First-principles data

perovskite phase of PbTiO$_3$, (111)-oriented film under -2% biaxial strain, space group P1, pseudocubic axes with a ≤ b ≤ c | DFT (PBEsol) (remark: not checked against measurements; functionals give different space groups; the cell is polar, so this may be a frozen ferroelectric's response) | ionic polarization calculated from formal charges: 44.6 μC/cm2
8-formula-unit perovskite SrZrO$_3$ cell containing 1 Al in place of Zr and 1 H on interstitial sites, lowest-energy config. found, stress = 0, SG P1, pseudocubic a ≤ b ≤ c | DFT-LDA (remark: not checked against measurements; the cell is polar, so this may be a frozen ferroelectric's response; includes local shifts around the defects) | ionic polarization calculated from formal charges: 1.4 μC/cm2
rocksalt MgO with 4 Mg replaced by Be in a supercell of 16 formula units, one SQS, (111)-oriented film, in-plane lattice fixed to that of VN, space group P1, pseudocubic a ≤ b ≤ c | DFT (PBEsol) (remark: not checked against measurements; for one orientation of the dopants; the film keeps a shear from its dopants' order; includes local shifts around the defects) | ionic polarization calculated from formal charges: 35.4 μC/cm2
(Ba, Zr) co-substituted perovskite SrTiO$_3$ (2 Ba on Sr sites and 2 Zr on Ti sites per 8 formula units), single SQS, fully relaxed, space group Cc, pseudocubic a ≤ b ≤ c | DFT-LDA (remark: not checked against measurements; the cell is polar, so this may be a frozen ferroelectric's response; omits the quantum motion that keeps real SrTiO3 non-polar; includes local shifts around the defects) | ionic polarization calculated from formal charges: 16.7 μC/cm2
anatase TiO$_2$ supercell of 16 formula units with 1 Y and 1 P substituting for Ti, lowest-energy config. found, stress = 0, SG Pm, ideal anatase axes a ≤ b | r²SCAN+rVV10 (remark: not checked against measurements; the cell is polar, so this may be a frozen ferroelectric's response; includes local shifts around the defects) | ionic polarization calculated from formal charges: 6.3 μC/cm2
anatase TiO$_2$ supercell of 12 formula units containing 4 V substituted for Ti and 1 Ti vacancy, most favorable arrangement found, P1 symmetry, no external stress, a ≤ b in the ideal anatase frame | r²SCAN+rVV10 (remark: not checked against measurements; the cell is polar, so this may be a frozen ferroelectric's response; includes local shifts around the defects) | ionic polarization calculated from formal charges: 15.4 μC/cm2
perovskite-type KTaO$_3$ in which sodium replaces 4 of the potassium atoms in 8 formula units, Pmm2 structure, single quasi-random cell, no applied stress, pseudo-cubic axes a, b, c from shortest to longest | r²SCAN+rVV10 (remark: not checked against measurements; functionals give different space groups; the soft mode is very sensitive to the pseudopotentials; includes local shifts around the defects) | ionic polarization calculated from formal charges: 0.6 μC/cm2
perovskite-type BaTiO$_3$ in which 1 Ba are replaced by Bi and 1 Ba by K, per 8 formula units, lowest-energy config. found, stress = 0, SG Cm, pseudocubic a ≤ b ≤ c | r²SCAN+rVV10 (remark: not checked against measurements; functionals give different space groups; the cell is polar, so this may be a frozen ferroelectric's response; includes local shifts around the defects) | ionic polarization calculated from formal charges: 35.2 μC/cm2